(1 1 1)-oriented beta-pyrochlore CsW2O6 surface by r²SCAN → surface energy σ 0.71 J/m2